formula	space group	functional	magnetization M [μB per atom]
TiCO3	Cmmm	r²SCAN+U+rVV10	0.00
MoMn2O6	#12	r²SCAN+U	0.00